DFT results

Q: What does r2SCAN give for ScZrN (P3m1)?
A: The density is 5.41 g/cc, the energy relative to competing phases is 18 meV per atom, the atomization energy per atom is 6.28 eV per atom and the DOS at the Fermi level is 0.29 per eV per atom.

Task: estimate the r2SCAN result for Co1 In5 Ni2 (C222).
Answer: density 8.62 g/cc, energy relative to competing phases 55 meV per atom, atomization energy per atom 3.35 eV per atom and DOS at the Fermi level 0.42 per eV per atom